Calculated properties

trigonal Zr2VC3 (space group P-3m1) | hybrid DFT (HSE06) | lowest optical phonon frequency at Γ (imaginary shown as negative): 132.4 cm-1
trigonal Hg2Zn4S3Te3 (space group P3m1) | DFT (r2SCAN) | lowest optical phonon frequency at Γ (imaginary shown as negative): 10.28 cm-1
TlSe-type thallium indium telluride, under 6 GPa pressure | DFT-PBEsol (remark: doubtful: differences from other cells or methods may come from unequal k-meshes, smearings or other settings) | lowest optical phonon frequency at Γ (imaginary shown as negative): 34.50 cm-1
rhombohedral KIrS2 (space group R-3m) | PET-MAD-S 1.6+D3(BJ) (machine-learned potential) | lowest optical phonon frequency at Γ (imaginary shown as negative): 116.1 cm-1
rhombohedral Ga2Al2BP5 (space group R3m) | DFT (r2SCAN) | lowest optical phonon frequency at Γ (imaginary shown as negative): 62.44 cm-1 | lattice thermal conductivity (κxx + κyy + κzz)/3 at 300 K: 17.17 W/m·K | lattice thermal conductivity perpendicular to the c axis at 300 K: 18.51 W/m·K | average lattice thermal conductivity of the isotopically pure crystal at 300 K: 17.41 W/m·K
tetragonal Sc2HfCu (space group P4/mmm), +1% [001] uniaxial strain, lateral dimensions fixed | BEEF-vdW | lowest optical phonon frequency at Γ (imaginary shown as negative): 102.2 cm-1
EuAgSeF (space group P4/nmm), +3% uniaxial strain along [110] | DFT-PBEsol | lowest optical phonon frequency at Γ (imaginary shown as negative): 47.83 cm-1
trigonal CoPdAg2In (space group P3m1) | DFT-PBEsol | lowest optical phonon frequency at Γ (imaginary shown as negative): 94.46 cm-1